We ran r²SCAN on Mo₆C₅ (C2/m) and found that its elastic Debye temperature is 514.0 K.
We ran HSE on Ca₂CdO₃ (Immm) and found that its elastic Debye temperature is 519.2 K.
When Ti₄Ge₂SnPb (P2/m) is calculated with GGA-PBEsol, the elastic Debye temperature is 259.3 K.
We ran DFT-LDA on NbOF₂ (P4/mmm) and found that its elastic Debye temperature is 511.1 K.
When Hf₂WPt (P4/mmm) is calculated with HSE, the elastic Debye temperature is 262.6 K.
We ran GGA-PBEsol on Ru₂Ta₂C₃ (C2/m) and found that its elastic Debye temperature is 467.6 K.
When YSb₂O₄Cl (P4/mmm) is calculated with GGA-PBEsol, the elastic Debye temperature is 375.5 K.
We ran r²SCAN on FrKMnF5 (Pmmm) and found that its elastic Debye temperature is 197.0 K.
When NbIr2Co (Ama2) (on the lattice of WIr2Co) is calculated with GGA-PBEsol, the elastic Debye temperature is 465.1 K.
When Pb₃BeSSe₃ (Cm) is calculated with GGA-PBEsol, the elastic Debye temperature is 146.1 K and the hole mass (harmonic mean over directions) is 0.537 m_e.
We ran r²SCAN on V₄Pd (Fmmm) (at 12 GPa) and found that its elastic Debye temperature is 388.3 K.
When TiMoPd₄ (C2/m) is calculated with r²SCAN, the elastic Debye temperature is 382.3 K.
When Sc₄SiSe₃ (Cmmm) is calculated with GGA-PBEsol, the elastic Debye temperature is 411.9 K.
When SrIn (P6₃/mmc) is calculated with PET-OMAD-S (machine-learned potential), the elastic Debye temperature is 163.6 K.
We ran GGA-PBEsol on Ti₂ReIr₂CoAl₂ (P4̄m2) and found that its elastic Debye temperature is 440.8 K.
We ran GGA-PBEsol on CdPbTe₂ (P4/mmm) and found that its elastic Debye temperature is 181.8 K.
When Sn₄C₃O (Cmmm) is calculated with GGA-PBEsol, the elastic Debye temperature is 449.9 K.
We ran GGA-PBEsol on Rb₂NaZnF₆ (Fm3̄m) and found that its elastic Debye temperature is 305.4 K.
We ran GGA-PBEsol on BaYSe2F (P4/mmm) and found that its elastic Debye temperature is 285.6 K.
When Lu₂Ir₅B₄ (Fmmm) is calculated with GGA-PBEsol, the elastic Debye temperature is 388.0 K.
We ran GGA-PBEsol on In6O3N2 (C2/m) and found that its elastic Debye temperature is 238.7 K.
When CsLiInBi (R3m) is calculated with r²SCAN, the elastic Debye temperature is 139.2 K.
We ran r²SCAN on AgSbTe (Pnma) and found that its elastic Debye temperature is 138.7 K.
When HfNi₃ (Pmmn) is calculated with HSE, the elastic Debye temperature is 368.4 K.
We ran GGA-PBEsol on 9R-BaGeO3 (R-3m) and found that its elastic Debye temperature is 457.4 K.
When CsCl-type RhFe is calculated with DFT-LDA, the elastic Debye temperature is 383.2 K.
We ran DFT-LDA on Sr2ZnO2I2 (C2/m) and found that its elastic Debye temperature is 239.3 K.
We ran PET-OMat-S (machine-learned potential) on Al₂B₃As₃Sb₂ (Imm2) and found that its elastic Debye temperature is 355.7 K.
When In₂Ga₂Sb₃As (Pm) is calculated with PET-MAD-S 1.6 (machine-learned potential), the elastic Debye temperature is 226.5 K.
We ran rVV10 on Ca₂CdZnO₂S₂ (P3m1) and found that its elastic Debye temperature is 353.9 K.
When Ca₄SbS₂Cl (I4/mmm) is calculated with r²SCAN, the elastic Debye temperature is 358.8 K.
We ran r²SCAN on W₂CrMn (Fm3̄m) (remark: doubtful) and found that its elastic Debye temperature is 421.2 K.